{"formula": "Mo2IrRh", "sg": "Cmmm", "xc": "PBEsol", "electronic DOS in a window of about ±0.2 eV centered on the Fermi energy [states/eV per atom]": 0.547, "mean Fermi velocity ⟨v_F⟩ [10⁵ m/s]": 6.325, "polycrystalline shear modulus in the Voigt-Reuss-Hill approximation [GPa]": 180.6, "Hill Young's modulus E_H [GPa]": 455.8, "ħω_p (directional average) [eV]": 7.419, "bulk resistivity × MFP, directional mean [10⁻¹⁶ Ω m²]": 7.367}